Crystal; Case; Theory; Remark; Result
bilayer of MoSSe (S-Mo-Se from the bottom) midway between AbA BcB and AbA CaC stacking; registry given bottom first, anions in caps; optB86b-vdW; "not checked against measurements; sensitive to the choice of valence shells"; "total energy referenced to the AbA BcB-stacked structure 19.81 meV per unit cell; interlayer distance between facing atomic planes 3.218 Å"
clean Ru(0001); "bis(cyclopentadienyl)ruthenium adsorbed on a full inhibitor layer of 3-hexyne (bound by hexyne → C6H9* + ½ H2; 3.2 per nm²), 1.57 nm² surface unit cell"; r2SCAN+rVV10; not checked against measurements; molecular ΔE_ads (negative for binding) -0.68 eV
gas-phase reaction Ge(OiPr)4 → Ge(OiPr)3 + OiPr; -; a collision-limit estimate on PBE0-D3(BJ); not checked against measurements; "log10 of an upper bound on the high-pressure rate constant in s⁻¹ at 200 °C -19.8; log10 of an upper bound on the high-pressure rate constant in s⁻¹ at 300 °C -12.6; log10 of an upper bound on the high-pressure rate constant in s⁻¹ at 400 °C -7.6"
gas-phase dissociative electron attachment e⁻ + ZrCl2(OiPr) → ZrCl(OiPr) + Cl⁻; -; r2SCAN-D4//ωB97X-D3(BJ); "not checked against measurements; a ground state's spin is unsure"; thermodynamic energy threshold E_thr at 0 K 1.83 eV
3C-silicon carbide; hafnium at the carbon position, neutral charge state, relaxed off-site Hf, interstitial-vacancy-like configuration; PBEsol (partly with r2SCAN force constants) + T-matrix; "not checked against measurements; from a small supercell, whose images affect the defect strongly"; phonon-scattering resonance frequency f_res 2.9 THz
bare NiSi(010), in the setting Pnma, whose b is the shortest axis; "surface Si atom (bonded to 4 Ni and Si, and to B of the adsorbate; 0.1 Å above the adsorbate-free surface's top heavy atom) beside reacted BF3 (split into BF2 (on Si) and F (on Si)), coverage 0.89 per nm²"; r2SCAN on r2SCAN+rVV10 geometries; "the thin slab distorts; the surface is metastable, as it has a lower form; other products may be lower"; "Bader charge on Si in the ground state 0.73 e; Bader charge on core-ionised Si, counting the hole's positive charge -0.49 e"
Si(100)-(2×1) surface with every surface dimer terminated by one H per atom; etch step (*Si)2(*SiH)SiH + H2O(g) → (*Si)(*SiH)SiH(OH) + *SiH (H2O breaking the Si-Si back bond), surface unit cell of 1.18 nm²; HSE06-D3(BJ)//r2SCAN+rVV10; r2SCAN+rVV10 missed its lab check on barriers; "ΔE‡ relative to the adsorbed state 1.59 eV; energy of the TS referenced to the separated reactants 1.36 eV; Eb,rev 1.29 eV; overall energy barrier (largest energy rise from any state to any later state) 1.59 eV"
gaseous C2H5I; name: iodoethane; ωB97M-V//ωB97X-D3(BJ); -; "IE_v 9.21 eV; IP_ad 9.12 eV"